According to r²SCAN, P1 S1 U1 [P4/nmm, no. 129] has an absorption cross section per particle volume (C_abs/V) for a small sphere immersed in water, 400 to 700 nm of 17 μm²/μm³ and an absorption cross section per particle volume (C_abs/V) for a small sphere immersed in water, 700 to 1350 nm of 5.9 μm²/μm³. According to r²SCAN, InGaS2 [I4/mcm] has an absorption cross section per particle volume (C_abs/V) for a small sphere immersed in water, 400 to 700 nm of 8.6 μm²/μm³ and an absorption cross section per particle volume (C_abs/V) for a small sphere immersed in water, 700 to 1350 nm of 4.0 μm²/μm³. At the r2SCAN+rVV10 level, As2 Cd2 Eu1 [P-3m1, no. 164] shows an absorption cross section per particle volume (C_abs/V) for a small sphere immersed in water, 400 to 700 nm of 6.0 μm²/μm³ and an absorption cross section per particle volume (C_abs/V) for a small sphere immersed in water, 700 to 1350 nm of 2.9 μm²/μm³. At the r²SCAN level, Ag2 Au1 Pt1 [C2/m, no. 12] shows an absorption cross section per particle volume (C_abs/V) for a small sphere immersed in water, 400 to 700 nm of 22 μm²/μm³ and an absorption cross section per particle volume (C_abs/V) for a small sphere immersed in water, 700 to 1350 nm of 5.4 μm²/μm³.